ordered KTe$_{0.5}$Se$_{1.5}$ in P2$_1$/c, monoclinic, $\mathrm{Sb_{Se}}$ defect (site 3 of 3), 1/12 substitution by rVV10 -> total magnetization of the cell 1.006 Bohr magnetons, highest spin magnetic moment among all atomic sites 0.116 Bohr magnetons